HfPt5Zn2 [I4/mmm, #139]; r²SCAN; volume 15.2 Å³/atom